Simulation summary

Compound & Case & Theory & Remark & Segregation energy from a substitutional site in bulk WSi2 (negative if bound) [eV] \\
\hline
Al substituting on the Si site at the (211) twin interface in C11b-type WSi₂ & solute on the roomiest Si site, 0.85 nm² of boundary per solute atom & r2SCAN meta-GGA & not checked against measurements & -0.57 \\